With r²SCAN, we obtain for tetragonal Al3 Mn1 Ti4 in P4/mmm an interband ε2 at 3 eV of 19 and an interband ε2 at 5 eV of 7.5. With r²SCAN, we obtain for Sr2LaPt4Sn3 in P-4m2 an interband ε2 at 3 eV of 7.4 and an interband ε2 at 5 eV of 7.2. With r²SCAN, we obtain for rhombohedral Ca3 Mg1 Zn8 in R3m an interband ε2 at 0.5 eV of 136, an interband ε2 at 0.75 eV of 55, an interband ε2 at 1 eV of 39, an interband ε2 at 1.25 eV of 32, an interband ε2 at 1.5 eV of 30 and an interband ε2 at 2 eV of 17. Calculations on monoclinic Ir2 Mg2 Si1 in C2/c with r²SCAN yield an interband ε2 at 0.5 eV of 57, an interband ε2 at 0.75 eV of 41, an interband ε2 at 1 eV of 45, an interband ε2 at 1.25 eV of 27, an interband ε2 at 1.5 eV of 19 and an interband ε2 at 2 eV of 14. With r²SCAN, we obtain for hexagonal elemental tin (Sn) in P6_3/mmc an interband ε2 at 0.5 eV of 104, an interband ε2 at 0.75 eV of 89, an interband ε2 at 1 eV of 83, an interband ε2 at 1.25 eV of 60, an interband ε2 at 1.5 eV of 36 and an interband ε2 at 2 eV of 24. Calculations on monoclinic Bi1 Ge2 Se3 Y6 in C2/m with r²SCAN+rVV10 yield an interband ε2 at 0.5 eV of 0.92, an interband ε2 at 0.75 eV of 0.80, an interband ε2 at 1 eV of 3.3, an interband ε2 at 1.25 eV of 7.6, an interband ε2 at 1.5 eV of 9.9 and an interband ε2 at 2 eV of 9.6. With r²SCAN, we obtain for tetragonal La1 Mg1 Rh2 in P4/mmm an interband ε2 at 3 eV of 14 and an interband ε2 at 5 eV of 11. With r²SCAN, we obtain for orthorhombic Ni5 Ru1 Sc6 in Cmmm an interband ε2 at 0.5 eV of 76, an interband ε2 at 0.75 eV of 33, an interband ε2 at 1 eV of 16, an interband ε2 at 1.25 eV of 12, an interband ε2 at 1.5 eV of 9.5 and an interband ε2 at 2 eV of 7.1. Calculations on monoclinic In5 Sn1 in C2/m with r²SCAN yield an interband ε2 at 0.5 eV of 109, an interband ε2 at 0.75 eV of 38, an interband ε2 at 1 eV of 25, an interband ε2 at 1.25 eV of 24, an interband ε2 at 1.5 eV of 32 and an interband ε2 at 2 eV of 23. With r²SCAN, we obtain for hexagonal Au4 Ca1 Zn6 in P-6m2 an interband ε2 at 3 eV of 4.6 and an interband ε2 at 5 eV of 5.2. Calculations on tetragonal Al2 Ca1 Pt1 Si1 in I4mm with r²SCAN yield an interband ε2 at 3 eV of 16 and an interband ε2 at 5 eV of 7.6. Calculations on tetragonal Ga1 Pt6 Sn1 in P4/mmm with r²SCAN yield an interband ε2 at 3 eV of 18 and an interband ε2 at 5 eV of 8.4. Calculations on Pd8Si2Te in C2/m with r²SCAN yield an interband ε2 at 0.5 eV of 73, an interband ε2 at 0.75 eV of 50, an interband ε2 at 1 eV of 30, an interband ε2 at 1.25 eV of 23, an interband ε2 at 1.5 eV of 22 and an interband ε2 at 2 eV of 17. Calculations on tetragonal Ca2 Cu4 Si3 Zn1 in P-4m2 with r²SCAN yield an interband ε2 at 3 eV of 8.0 and an interband ε2 at 5 eV of 7.2. Calculations on rhombohedral Mo9 Rb2 S11 in R-3c with r²SCAN yield an interband ε2 at 0.5 eV of 9.7, an interband ε2 at 0.75 eV of 6.4, an interband ε2 at 1 eV of 4.7, an interband ε2 at 1.25 eV of 5.7, an interband ε2 at 1.5 eV of 3.6 and an interband ε2 at 2 eV of 6.3. Calculations on LaSc3Al8 in R3m with r²SCAN yield an interband ε2 at 3 eV of 17 and an interband ε2 at 5 eV of 8.9. Calculations on orthorhombic Cu3 Ga5 Y2 in Ibam with r²SCAN yield an interband ε2 at 3 eV of 14 and an interband ε2 at 5 eV of 8.2. With r²SCAN, we obtain for monoclinic Al2 Cu1 Ni2 in C2/c an interband ε2 at 0.5 eV of 56, an interband ε2 at 0.75 eV of 54, an interband ε2 at 1 eV of 45, an interband ε2 at 1.25 eV of 33, an interband ε2 at 1.5 eV of 24 and an interband ε2 at 2 eV of 14. With r²SCAN, we obtain for MgZn2-type YRe2 an interband ε2 at 3 eV of 17 and an interband ε2 at 5 eV of 11. With r²SCAN, we obtain for hexagonal scandium trialuminide (ScAl3) in P6_3/mmc an interband ε2 at 3 eV of 23 and an interband ε2 at 5 eV of 11. With r²SCAN, we obtain for rhombohedral Rh1 Sc3 Zn8 in R3m an interband ε2 at 0.5 eV of 83, an interband ε2 at 0.75 eV of 56, an interband ε2 at 1 eV of 36, an interband ε2 at 1.25 eV of 36, an interband ε2 at 1.5 eV of 25 and an interband ε2 at 2 eV of 20. Calculations on hexagonal La1 Pd2 in P6/mmm with r²SCAN yield an interband ε2 at 3 eV of 15 and an interband ε2 at 5 eV of 6.5. Calculations on Ba2InPbP in P21/m with r²SCAN+rVV10 yield an interband ε2 at 0.5 eV of 0.51, an interband ε2 at 0.75 eV of 11, an interband ε2 at 1 eV of 15, an interband ε2 at 1.25 eV of 15, an interband ε2 at 1.5 eV of 13 and an interband ε2 at 2 eV of 12. Calculations on Hf3ZrAl8 in R3m with r²SCAN yield an interband ε2 at 0.5 eV of 69, an interband ε2 at 0.75 eV of 46, an interband ε2 at 1 eV of 32, an interband ε2 at 1.25 eV of 30, an interband ε2 at 1.5 eV of 32 and an interband ε2 at 2 eV of 31.